First-principles data

Crystal; System; Functional; Remark; Lower limit of log10 of the uptake rate on Mo(110) over that on hydroxylated Si3N4 at 250 °C; Lower limit of log10 of the uptake rate on Mo(110) over that on hydroxylated Si3N4 at 400 °C; Lower limit of log10 of the uptake rate on Mo(110) over that on hydroxylated Si3N4 at 550 °C; Upper limit of log10 of the uptake rate on Mo(110) over that on hydroxylated Si3N4 at 250 °C; Upper limit of log10 of the uptake rate on Mo(110) over that on hydroxylated Si3N4 at 400 °C; Upper limit of log10 of the uptake rate on Mo(110) over that on hydroxylated Si3N4 at 550 °C
clean Mo(110) vs. β-Si3N4(0001) bearing 6.0 OH/nm² and 6.0 NH/nm²; "initial uptake of MoCl5 after the inhibitor butanal (100 Pa; a layer with a one-molecule gap in each cell wherever it stays), precursor supplied at 10 Pa"; transition-state theory on rev-vdW-DF2//r2SCAN+rVV10 (no better than guessing on published processes); "this method missed its lab check on sticking probabilities; first steps on ideal surfaces, not a film's selectivity; the limits are for a further step that takes 1 s or no time; the slab has a lower form; this approach missed its lab check on selectivity; uptake on Mo(110) is rough; uptake on hydroxylated Si3N4 may be too high"; 0.8; 0.6; -0.7; 6.5; 6.0; 5.5